Q: What does r2SCAN give for the (100) facet of TiTa2NbC4 (I-4m2) (slab thickness = 11.0 Å)?
A: The work function is 3.57 eV.

Task: estimate the r2SCAN+rVV10+SOC result for a neutral fluorine-site vacancy (site 1 of 3) in Ag5InF8 (C2/m) (28-atom simulation cell).
Answer: computed maximum bandgap in the neighbourhood of the Fermi energy 0.528 eV and computed E_LUMO − E_HOMO 0.000 eV

Q: What does HSEsol give for the (110) surface of Fe3Pd5 (P4/mmm) (5.7 Å film) (remark: doubtful)?
A: The work function is 4.53 eV.

Q: What does r2SCAN give for a slab cut parallel to the (100) plane of Pd4AgSn (thickness ≈ 8 Å, indices referred to the ordered cell)?
A: The average DOS within approximately ±0.2 eV of the Fermi level is 0.432 states/eV per atom.

Task: estimate the PBEsol result for Te substituting for P (site 10 of 10) in SrSi7P10 (P1) (2.5% Te).
Answer: computed maximum bandgap in the neighbourhood of the Fermi energy 0.519 eV and computed E_LUMO − E_HOMO 0.000 eV

Q: What does HSE06 give for the (100) facet of Mo2RuTe4 (P-1) (slab thickness = 13.8 Å)?
A: The computed bandgap is 0.64 eV.

Task: estimate the PET-OMat-S (machine-learned potential) result for Ta2VW3 (P4/mmm).
Answer: G_Hill 61.30 GPa, VRH-averaged elastic modulus E 169.4 GPa, stiffness matrix element C11 338.9 GPa, stiffness matrix element C12 187.7 GPa, stiffness matrix element C13 187.6 GPa and stiffness matrix element C33 338.3 GPa

Q: What does HSE12s give for Al5P2Sb3 (Imm2)?
A: The computed bandgap is 1.26 eV.

Q: What does MS-B86bl give for the (100) facet of SnSi3 (Pmmn) (hydrogen-terminated film, 8.1 Å thick)?
A: The electron affinity is 3.24 eV.

Task: estimate the PBEsol result for a rhenium atom occupying a tantalum lattice site in L12 TaCo3 (Pm-3m) (sublattice concentration 1/8).
Answer: substitutional energy 0.85 eV

Task: estimate the HSE06 result for a neutral W-on-Ir antisite (site 3 of 4) in W2Ir9Pt (P4/mmm) (48-atom cell, from the pure elements) (remark: doubtful: it includes the strain energy of another functional's geometry).
Answer: E_f 0.70 eV

Task: estimate the r2SCAN result for YLuH2O2S2 (Pm).
Answer: formation energy per atom -2.27 eV per atom

Task: estimate the PBEsol result for the (10-10) facet of TiMnGaC (P63mc) (slab thickness = 12.8 Å) (remark: doubtful).
Answer: total magnetic moment per atom 0.22 μB/atom

Q: What does r2SCAN give for a platinum atom occupying a palladium lattice site in Hf4PdGa (P4/mcc) (sublattice concentration 1/4)?
A: The substitutional energy is -1.05 eV.

Task: estimate the M08-HX result for Rb2FeSe2O6 (R-3m) (remark: doubtful).
Answer: computed maximum bandgap in the neighbourhood of the Fermi energy 7.364 eV

Task: estimate the HSE06 result for a neutral zirconium-site vacancy in Cs2ZrSe3 (Cmcm) (pure-element reservoirs, 24-atom supercell).
Answer: E_f 7.41 eV

Task: estimate the r2SCAN result for SrAl2Te4 (P4/nbm).
Answer: volume per atom 33.8 Å^3/atom

Q: What does GAM give for the (10-10) surface of Sr2Ni4GeSi (P-3m1) (10.5 Å film) (remark: doubtful)?
A: The average DOS within approximately ±0.2 eV of the Fermi level is 0.705 states/eV per atom.

Task: estimate the optB88-vdW result for RuAgF6 (P-31c).
Answer: largest atomic spin magnetic moment 1.906 μ_B

Q: What does MS1 give for Ca substituting for K (14-fold site) in K5PdO2I (P4/mmm) (1 in 20) (remark: doubtful: it includes the strain energy of another functional's geometry)?
A: The substitutional energy is -0.21 eV.

Q: What does MEAM (force field) give for the (111) facet of Pd (slab thickness = 13.4 Å)?
A: The surface energy per unit area is 1.43 J m-2.
Measurements on Pd (fcc, Fm-3m) find a mean surface energy of 2.1 J/m².

Task: estimate the SevenNet-l3i5 (machine-learned potential) result for Co4Hf2SiGe3 (Amm2).
Answer: formation energy per atom -0.55 eV per atom

Q: What does PBEsol give for a neutral arsenic-site vacancy (site 1 of 3) in In6GaP4As3 (Cm) (pure-element reservoirs, 28-atom supercell) (remark: doubtful: it relaxed to a cell whose proportions differ from the given one's by over 8%)?
A: The E_f is 2.51 eV.

Q: What does PBEsol give for a neutral neon interstitial in Ca2ScPt7P3 (I-4m2) (pure-element reservoirs, 26-atom supercell)?
A: The E_f is 2.69 eV.